rhombohedral Cu$_{3}$Si$_{2}$ (R$\bar{3}$m) was studied in PBEsol, where its lowest optical phonon at the zone centre (negative if imaginary) equals 89.45 cm⁻¹. trigonal Cd$_{3}$HgS$_{2}$Te$_{2}$ (P3m1) was studied in Stillinger-Weber (force field), where its elastic constant C44 equals 23.14 GPa, its Poisson's ratio (Hill average) equals 0.290, its longitudinal speed of sound in a polycrystal equals 3.612 km/s, its transverse speed of sound in a polycrystal equals 1.963 km/s and its elastic Debye temperature equals 212.1 K. The v$_{\mathrm{S}}^{×}$ defect in monoclinic K$_{2}$Ag$_{2}$ZrS$_{4}$ (C2) (36-site supercell, all Δμ = 0 relative to the elemental phases) was studied in PBEsol, where its formation energy equals 3.0 eV. hexagonal Hf$_{6}$GaBi$_{2}$ (P$\bar{6}$2m) was studied in PBEsol, where its volume equals 21 Å³/atom. Within rVV10, monoclinic Ta$_{4}$GeS$_{7}$ (Cm) (near configuration) is found to have a density of states within about 0.4 eV of the Fermi level of 0.604 states/eV per atom and an interaction energy of the pair (negative for attraction) of -1.227 eV. Within MACE-MPA-0 (machine-learned potential), BaAl2S4 (I422) is found to have a shear modulus (Hill average) of 18.99 GPa, a Young's modulus (Hill average) of 47.99 GPa, an elastic constant C11 of 55.25 GPa, an elastic constant C12 of 19.84 GPa, an elastic constant C13 of 18.12 GPa and an elastic constant C33 of 87.01 GPa. Within HSE06, a cubic CmAs(001) slab (Fm$\bar{3}$m) (slab thickness = 11.6 Å) is found to have a work function of 3.9 eV. The Nb$_{\mathrm{Si}}$ defect in monoclinic strontium orthosilicate (substitution level 1/4) was studied in AM05, where its net spin moment of the cell equals 0.999 μB and its largest spin moment on one atom equals 0.521 μB. Within HSE06, the (110) surface of Ba2PoMnO6 (Fm-3m) (11.6 Å film) (remark: not the ground state) is found to have a computed band gap of 1.6 eV. Within MACE-MPA-0 (machine-learned potential), the Cu$_{\mathrm{Co}}$ defect (site 1 of 2) in orthorhombic Y$_{5}$Co$_{2}$Si (Fmmm) (substitution level 1/8) is found to have a substitution energy of 0.1 eV. Experimentally, Ni2GeO4 (Fd-3m) has an ordered moment of 2.2 μB (cubic, for Ni, 4.2 K). Within HSE06, spinel nickel germanate is found to have a computed widest gap near the Fermi level of 3.789 eV, a computed gap between filled and empty levels of 3.789 eV and a largest spin moment on one atom of 1.740 μB. Within r2SCAN+rVV10, B substituting for C (site 7 of 8) in HfTiC2 (R3m) (12.5% B) is found to have a density of states within about 0.4 eV of the Fermi level of 0.157 states/eV per atom. Within MACE-MPA-0 (machine-learned potential), monoclinic Mn$_{6}$Fe$_{6}$CoNi$_{2}$ (Cm) is found to have a bulk modulus of 128 GPa. Within TASK, monoclinic Cs$_{3}$BP$_{2}$ (C2/c) is found to have a computed band gap of 3.2 eV. Within MACE-MPA-0 (machine-learned potential), the v$_{\mathrm{C}}^{×}$ defect (site 2 of 3) in monoclinic Ta$_{5}$Ti$_{3}$C$_{8}$ (C2/m) (32-site supercell, all Δμ = 0 relative to the elemental phases) is found to have a formation energy of 0.7 eV. The La$_{\mathrm{Sr}}$ defect (site 2 of 2) in trigonal Sr$_{3}$Cu$_{4}$As$_{4}$ (P$\bar{3}$m1) (substitution level 1/9) was studied in HISS, where its density of states within about 0.4 eV of the Fermi level equals 0.285 states/eV per atom. The W$_{\mathrm{Ta}}$ defect in trigonal K$_{3}$HfTa$_{2}$O$_{9}$ (P$\bar{3}$m1) (substitution level 1/6) was studied in optB88-vdW, where its density of states within about 0.4 eV of the Fermi level equals 0.345 states/eV per atom. orthorhombic YAu$_{3}$ (Pmmn) was studied in LDA (VWN), where its density of states within about 0.4 eV of the Fermi level equals 0.364 states/eV per atom. The Pt$_{\mathrm{Nb}}^{×}$ defect (8-fold site) in hexagonal Nb$_{5}$Pt$_{3}$O (P6$_{3}$/mcm) (36-site supercell, all Δμ = 0 relative to the elemental phases) was studied in MACE-MPA-0 (machine-learned potential), where its formation energy equals 0.2 eV. Within r²SCAN, Sc2W2C3 (C2/m) is found to have a lattice constant a of 10.97 Å, a lattice constant b of 3.184 Å, a lattice constant c of 5.455 Å, a density of 9.054 g/cm³, a mean distance to the nearest neighbour of 2.122 Å and a β of the conventional cell of 108.1 °. The v$_{\mathrm{Ga}}^{×}$ defect in trigonal Mg$_{7}$In$_{2}$Ga (P3m1) (70-site supercell) was studied in AM05, where its density of states within about 0.4 eV of the Fermi level equals 0.367 states/eV per atom. a monoclinic Cu$_{2}$HgSiSeTe$_{3}$(010) slab (Cm) (slab thickness = 4.3 Å) was studied in HSE06 (remark: doubtful: the cells may differ in a second way, such as a distortion that only some of them made, so their differences needn't come from the stated change), where its computed band gap equals 1.8 eV. The Bi$_{\mathrm{Y}}$ defect in orthorhombic YTaN$_{2}$ (Pnma) (substitution level 1/8) was studied in HSE06, where its density of states within about 0.4 eV of the Fermi level equals 0.114 states/eV per atom. Zr substituting for Nb (12-fold site) in Nb5Se4 (I4/m) (1 in 15) was studied in r²SCAN, where its lattice constant a equals 9.977 Å, its lattice constant c equals 3.454 Å, its mean distance from the doped site to its 12 nearest neighbours equals 2.909 Å and its change in volume per atom equals 0.848 %.